Simulation summary

Task: estimate the PBE result for S4 Ta1 W1 (space group Cm, No. 8) ([100] axis strained by +3.6%, remaining dimensions unchanged) (remark: doubtful: the average over energy may be far from the value at the Fermi level itself, and can even change the other way).
Answer: density of states within about 0.4 eV of the Fermi level 0.317 states/eV per atom

Task: estimate the PBEsol result for a two-dimensional (2D) nanosheet of ordered Sb$_2$Se$_{1.5}$Te$_{1.5}$ (+3% in-plane biaxial strain).
Answer: electron affinity 5.27 eV

Q: What does RPBE give for As1 Na6 O8 P1 (space group P23, No. 195) (at 5 GPa)?
A: The mean electron mass is 0.49 m_e.

Task: estimate the r2SCAN result for Al1 Ga3 N7 Sc3 (space group Cm, No. 8).
Answer: mean distance from the Ga site to its 6 nearest neighbours 2.165 Å

Q: What does LDA (VWN) give for Ag1 Ni1 Rh6 (space group P$\bar{6}$m2, No. 187)?
A: The density of states within about 0.2 eV of the Fermi level is 1.853 states/eV per atom, the spin polarisation near the Fermi level is -16.17 % and the largest spin moment on one atom is 0.793 μB.

Q: What does PBE give for gold (Au) (space group I4/mmm, No. 139)?
A: The elastic constant C44 is 32.33 GPa.

Q: What does PBE give for Al2 Co1 Ti1 (space group Fm$\bar{3}$m, No. 225)?
A: The net moment is 0.36 μB/atom.

Q: What does GLLB-SC give for GaAlS3 (space group Cc) (+0.75% biaxial strain in the (001) plane)?
A: The mean electron mass is 0.40 m_e.

Q: What does SevenNet-l3i5 (machine-learned potential) give for Co2 Pt1 Si2 V1 (space group P2$_1$/m, No. 11)?
A: The volume is 12.3 Å³/atom.

Q: What does PBE give for Pb6 S3 Se1 Te2 (space group P2/m, No. 10) ((001) plane strained biaxially by -1.5%) (remark: doubtful: the gap is so narrow that the bands may be crossed or inverted)?
A: The computed band gap is 0.06 eV.

Task: estimate the r2SCAN result for B2 nickel monoaluminide.
Answer: density of states within about 0.2 eV of the Fermi level 0.400 states/eV per atom and mean Fermi velocity 7.551 10⁵ m/s

Task: estimate the HSE03 result for a sheet of MoTe2.
Answer: computed band gap 1.52 eV